DFT results

compound & symmetry & method & remark & lattice constant a [Å] & lattice constant c [Å] & density [g/cm³] & mean distance to the nearest neighbour [Å] & shortest distance between two atoms [Å] \\
\hline
trigonal CrMoCN & P3m1, No. 156 & DFT (PBE) & doubtful & 2.809 & 5.440 & 7.770 & 2.085 & 2.048 \\